First-principles data

amorphous Ga-Zn oxide (Ga:Zn = 1:5), Zn atom (bonded to 4 O; 3.74 Å from the defect) at an O vacancy (charge 0; the missing O was bonded to 1 Ga and 3 Zn; nearest metals Zn at 1.5 Å, Zn at 1.6 Å, Zn at 1.6 Å, Ga at 2.6 Å and Zn at 3.2 Å) / r2SCAN meta-GGA (remark: such values missed their lab check; a learned potential made the glass) / quadrupole coupling C_Q of ⁶⁷Zn -29.6 MHz / field-gradient asymmetry η 0.53
amorphous Ga-Zn-O with Ga:Zn = 5:1, Zn atom (bonded to 4 O at 1.97 to 2.09 Å), pristine structure from quench run 8 / r2SCAN meta-GGA (remark: such values missed their lab check; a learned potential made the glass) / quadrupole coupling C_Q of ⁶⁷Zn 23.2 MHz / field-gradient asymmetry η 0.20
amorphous In-Ga-Zn oxide (In:Ga:Zn = 2:1:3), Zn atom (bonded to 4 O; 3.60 Å from the defect) at an O vacancy (charge +2; the missing O was bonded to 3 In and 1 Zn; nearest metals In at 2.2 Å, Zn at 2.4 Å, In at 2.4 Å, In at 2.5 Å and Zn at 2.8 Å) / LAK on r2SCAN geometries (remark: such values missed their lab check; a learned potential made the glass) / quadrupole coupling C_Q of ⁶⁷Zn -16.1 MHz
amorphous Ga-Zn-O with Ga:Zn = 1:2, Zn atom (bonded to 5 O; 3.93 Å from the defect) at an O vacancy (charge +2; the missing O was bonded to 3 Zn; nearest metals Zn at 1.8 Å, Zn at 1.9 Å, Ga at 3.0 Å, Ga at 3.1 Å and Ga at 3.2 Å) / r2SCAN meta-GGA (remark: such values missed their lab check; a learned potential made the glass; includes a lasting rearrangement of the glass; the sign means little, as η is near 1) / quadrupole coupling C_Q of ⁶⁷Zn 12.6 MHz / field-gradient asymmetry η 0.92
amorphous In-Ga-Zn oxide (In:Ga:Zn = 5:1:3), Zn atom (bonded to 4 O; 2.88 Å from the defect) at an O vacancy holding one H (charge -1; as H on metal; the missing O was bonded to 3 In and 1 Zn; nearest metals In at 1.6 Å, In at 2.0 Å, Zn at 2.1 Å, In at 2.7 Å and In at 3.4 Å) / LAK on r2SCAN geometries (remark: such values missed their lab check; a learned potential made the glass; it may ionize in a larger cell; metals trap two of the electrons, and in HSE06 such forms are almost never as stable as charge +1; the sign means little, as η is near 1) / quadrupole coupling C_Q of ⁶⁷Zn 16.2 MHz
amorphous In-Ga-Zn-O (In:Ga:Zn = 1:3:2), Zn atom (bonded to 4 O at 1.92 to 2.11 Å), pristine structure from quench run 6 / r2SCAN meta-GGA (remark: such values missed their lab check; a learned potential made the glass) / quadrupole coupling C_Q of ⁶⁷Zn 19.4 MHz / field-gradient asymmetry η 0.47
amorphous Ga-Zn-O with Ga:Zn = 1:1, Zn atom (bonded to 4 O; to 5 O without the defect; 2.48 Å from the defect) at interstitial H (charge +1; as a hydroxyl; nearest metals Zn at 2.5 Å, Ga at 2.5 Å, Zn at 2.5 Å, Zn at 2.6 Å and Ga at 2.8 Å) / r2SCAN meta-GGA (remark: such values missed their lab check; a learned potential made the glass; includes a lasting rearrangement of the glass) / quadrupole coupling C_Q of ⁶⁷Zn -18.1 MHz / field-gradient asymmetry η 0.18
amorphous In-Zn-O with In:Zn = 1:3, Zn atom (bonded to 4 O; 2.77 Å from the defect) at interstitial H (charge -1; as H on metal; nearest metals Zn at 1.6 Å, Zn at 1.7 Å, Zn at 2.8 Å, Zn at 3.1 Å and Zn at 3.2 Å) / HSE06 on r2SCAN geometries (remark: such values missed their lab check; a learned potential made the glass; usually not the lowest form at this charge; includes a lasting rearrangement of the glass) / quadrupole coupling C_Q of ⁶⁷Zn 30.8 MHz
amorphous In-Zn oxide (In:Zn = 1:2), Zn atom (bonded to 5 O; 3.60 Å from the defect) at interstitial H (charge -1; as H on metal; nearest metals Zn at 1.6 Å, In at 2.2 Å, Zn at 2.4 Å, Zn at 3.1 Å and In at 3.3 Å) / HSE06 on r2SCAN geometries (remark: such values missed their lab check; a learned potential made the glass; usually not the lowest form at this charge) / quadrupole coupling C_Q of ⁶⁷Zn 12.6 MHz
amorphous In-Zn-O with In:Zn = 1:1, Zn atom (bonded to 4 O; 2.75 Å from the defect) at an O vacancy holding two H (charge +2; as one H on metal and a hydroxyl; the missing O was bonded to 3 In; nearest metals In at 1.9 Å, In at 2.3 Å, In at 2.7 Å, Zn at 3.3 Å and Zn at 3.4 Å) / r2SCAN meta-GGA (remark: such values missed their lab check; a learned potential made the glass; includes a lasting rearrangement of the glass) / quadrupole coupling C_Q of ⁶⁷Zn 23.8 MHz / field-gradient asymmetry η 0.73
amorphous In-Ga-Zn-O (In:Ga:Zn = 2:3:1), Zn atom (bonded to 5 O; 2.85 Å from the defect) at interstitial H (charge +1; as a hydroxyl; nearest metals Ga at 2.4 Å, Ga at 2.5 Å, Ga at 2.6 Å, In at 2.8 Å and Zn at 2.8 Å) / LAK on r2SCAN geometries (remark: such values missed their lab check; a learned potential made the glass; the sign means little, as η is near 1) / quadrupole coupling C_Q of ⁶⁷Zn 12.5 MHz
amorphous In-Zn-O with In:Zn = 1:5, Zn atom (bonded to 3 O and 1 H; to 4 O without the defect; 1.78 Å from the defect) at an O vacancy holding one H (charge -1; as H on metal; the missing O was bonded to 4 Zn; nearest metals Zn at 1.9 Å, Zn at 1.9 Å, Zn at 2.0 Å, Zn at 2.5 Å and In at 3.0 Å) / HSE06 on r2SCAN geometries (remark: such values missed their lab check; a learned potential made the glass; it may ionize in a larger cell; metals trap two of the electrons, and in HSE06 such forms are almost never as stable as charge +1) / quadrupole coupling C_Q of ⁶⁷Zn 23.5 MHz
amorphous In-Zn oxide (In:Zn = 2:1), Zn atom (bonded to 4 O; 3.68 Å from the defect) at an O vacancy (charge 0; the missing O was bonded to 4 In; nearest metals In at 1.7 Å, In at 2.4 Å, In at 2.5 Å, In at 2.8 Å and Zn at 3.7 Å) / r2SCAN meta-GGA (remark: such values missed their lab check; a learned potential made the glass; includes a lasting rearrangement of the glass; the sign means little, as η is near 1) / quadrupole coupling C_Q of ⁶⁷Zn -15.4 MHz / field-gradient asymmetry η 0.99
amorphous In-Ga-Zn-O (In:Ga:Zn = 3:2:1), Zn atom (with a share of the trapped electrons; neighbours O at 1.96, 2.06 and 2.16 Å; nearest metal Ga at 2.33 Å; 1.83 Å from the defect) at an O vacancy holding one H (charge -1; as H on metal; the missing O was bonded to 1 In, 1 Ga and 2 Zn; nearest metals Ga at 1.8 Å, Zn at 1.8 Å, In at 2.4 Å, Zn at 2.4 Å and Ga at 2.6 Å) / LAK on r2SCAN geometries (remark: such values missed their lab check; a learned potential made the glass; it may ionize in a larger cell; metals trap two of the electrons, and in HSE06 such forms are almost never as stable as charge +1; the sign means little, as η is near 1) / quadrupole coupling C_Q of ⁶⁷Zn -27.2 MHz / field-gradient asymmetry η 0.94
amorphous In-Ga-Zn-O (In:Ga:Zn = 1:4:1), Zn atom (bonded to 5 O and 1 H; to 5 O without the defect; 1.91 Å from the defect) at interstitial H (charge -1; as H on metal; nearest metals Ga at 1.7 Å, Zn at 1.9 Å, Ga at 2.5 Å, Ga at 2.6 Å and Ga at 3.2 Å) / LAK on r2SCAN geometries (remark: such values missed their lab check; a learned potential made the glass; usually not the lowest form at this charge) / quadrupole coupling C_Q of ⁶⁷Zn 9.5 MHz
amorphous Ga-Zn-O with Ga:Zn = 2:1, Zn atom (bonded to 4 O; 3.98 Å from the defect) at an O vacancy holding one H (charge +1; as H on metal; the missing O was bonded to 2 Ga and 1 Zn; nearest metals Ga at 1.7 Å, Zn at 1.8 Å, Ga at 3.0 Å, Zn at 3.3 Å and Ga at 3.5 Å) / r2SCAN meta-GGA (remark: such values missed their lab check; a learned potential made the glass) / quadrupole coupling C_Q of ⁶⁷Zn 15.6 MHz / field-gradient asymmetry η 0.40